Task: estimate the r2SCAN result for an O atom (bonded to 2 Ga and 1 Zn at 1.79 to 1.96 Å) in amorphous ternary oxide containing gallium and zinc in a mole ratio of 2 to 1 (defect-free, quenched sample 4) (remark: such values missed their lab check; a learned potential made the glass).
Answer: ¹⁷O QCC (C_Q) 5.45 MHz and electric field gradient asymmetry parameter 0.57

Q: What does HSE06 on r²SCAN geometries give for an O atom (bonded to 2 Ga and 1 Zn at 1.86 to 1.89 Å) in amorphous In-Ga-Zn oxide (In:Ga:Zn = 1:4:1) (defect-free, quenched sample 5) (remark: such values missed their lab check; a learned potential made the glass)?
A: The ¹⁷O QCC (C_Q) is 5.10 MHz.